Formula  Case  Functional  Remark  E_VBM − EF (pristine host, rigid bands, equal hole concentration) [eV]  Fermi-level density of states N(EF) for the same number of holes in rigid host bands [per eV per cm³]
Zn-substituted BAs (F-43m, 1.56% Zn occupancy on the B site, 5.7×10²⁰ cm⁻³)  neutral dopants on a regular lattice, r2SCAN cell of the dopant-free crystal, SOC off  HSE06 on r2SCAN geometries  not checked against measurements  0.248  3.6e+21